Simulation summary

Crystal	Space group	Functional	Remark	Energy of formation [eV per atom]
Al2LuLaO6	No. 123	DFT-PBEsol	-	-3.33
Zr2BN	No. 63	DFT-r2SCAN	-	-1.38
Pt12LaB6	No. 166	DFT (LDA)	doubtful: it includes the strain energy of another functional's geometry	-0.32
Al6TeO12	No. 148	MS2	doubtful: it includes the strain energy of another functional's geometry	-2.73
Co4V3TaGe4	No. 6	DFT (LDA)	doubtful: it includes the strain energy of another functional's geometry	-0.38
Au3Cd4	Immm	PET-OMat-S (machine-learned potential)	-	-0.16
Al2Co	No. 139	PET-OMat-S (machine-learned potential)	-	-0.41
Po3Sb2	R-3m	DFT (LDA)	-	-0.04
In4ZnMgSe8	No. 160	DFT-r2SCAN	-	-0.78
Al12W2NbTi	No. 47	PET-OMAD-S (machine-learned potential)	-	-0.28
Ru3MoSi2	No. 123	r2SCAN+rVV10	-	-0.48
ScKTe4	No. 125	DFT-r2SCAN	-	-0.96
Ga5N2PAs2	No. 160	DFT-PBEsol	-	-0.16
copper(II) carbodiimide	No. 194	PET-OMat-S (machine-learned potential)	-	0.31
hafnium lead carbide	No. 194	OFR2	-	-0.75
SnCa2SiP4	No. 82	DFT-r2SCAN	-	-0.69